According to the bands' velocities (r2SCAN, with PBEsol's spin-orbit correction), WP [I41md] has a plasma energy ħω_p calculated with r2SCAN, including any SOC shift of 4.26 eV.
At the the bands' velocities (r2SCAN, with PBEsol's spin-orbit correction) level, Ta$_2$N [P$\bar{3}$1m, No. 162] (spin-orbit: if heavy) shows a plasma energy ħω_p calculated with r2SCAN, including any SOC shift of 3.88 eV.
According to the bands' velocities (r2SCAN, with PBEsol's spin-orbit correction), La$_2$BiTe$_3$ [P$\bar{4}$m2, No. 115] (spin-orbit: if heavy) has a plasma energy ħω_p calculated with r2SCAN, including any SOC shift of 4.08 eV.
At the the bands' velocities (r2SCAN, with PBEsol's spin-orbit correction) level, OsIr$_3$Al$_4$ [Im$\bar{3}$m, No. 229] (spin-orbit: if heavy) shows a plasma energy ħω_p calculated with r2SCAN, including any SOC shift of 5.48 eV.